{"compound": "CO2(ads) → CO(ads) + O(ads) on Ir(111) with a preadsorbed CO density of 3.9 nm⁻²", "system": "cell cross-section 1.03 nm^2", "method": "optB88-vdW//rev-vdW-DF2", "remark": "the same calculation in rev-vdW-DF2 missed its lab check on clean surfaces' barriers", "forward barrier Ea,fwd, referenced to the adsorbed reactant [eV]": 0.84, "reverse activation barrier from the separately adsorbed products [eV]": 1.29, "Ea,app (from the gas-phase reactant) [eV]": 0.58, "transition-state energy relative to that on the clean surface, both referenced to the gas phase [eV]": 0.25}
{"compound": "cyclo[C(CHCH)CH(O)CHCHCH]* → cyclo[C(CHC)CH(O)CHCHCH]* + H* on Rh(100)", "method": "r²SCAN+rVV10//rev-vdW-DF2", "remark": "the same calculation in rev-vdW-DF2 missed its lab check", "forward barrier Ea,fwd, referenced to the adsorbed reactant [eV]": 0.55}